DFT results

O<sub>7</sub>TiV<sub>2</sub> (#14), temperature: 300 | r2SCAN+U | lattice thermal conductivity in its best direction at 300 K by the Boltzmann equation in r2SCAN+U: 2.29 W/(m K) | mean lattice thermal conductivity with one isotope of each element at 300 K by the Boltzmann equation in r2SCAN+U: 1.69 W/(m K) | share of the heat-carrying phonons' scattering that is by four-phonon collisions at 300 K by the Boltzmann equation in r2SCAN+U: 27.8 % | free path beyond which half of the heat is carried at 300 K by the Boltzmann equation in r2SCAN+U: 5.9 nm | lattice thermal conductivity along a at 300 K by the Boltzmann equation in r2SCAN+U: 1.62 W/(m K) | lattice thermal conductivity along b at 300 K by the Boltzmann equation in r2SCAN+U: 1.46 W/(m K)
Mg<sub>2</sub>O<sub>8</sub>W<sub>3</sub> (#186), temperature: 300 | r2SCAN+U | lattice thermal conductivity in its best direction at 300 K by the Boltzmann equation in r2SCAN+U: 23.62 W/(m K) | mean lattice thermal conductivity with one isotope of each element at 300 K by the Boltzmann equation in r2SCAN+U: 19.96 W/(m K) | share of the heat-carrying phonons' scattering that is by four-phonon collisions at 300 K by the Boltzmann equation in r2SCAN+U: 1.6 % | free path beyond which half of the heat is carried at 300 K by the Boltzmann equation in r2SCAN+U: 103.2 nm | lattice thermal conductivity along a at 300 K by the Boltzmann equation in r2SCAN+U: 23.62 W/(m K) | lattice thermal conductivity along b at 300 K by the Boltzmann equation in r2SCAN+U: 23.62 W/(m K)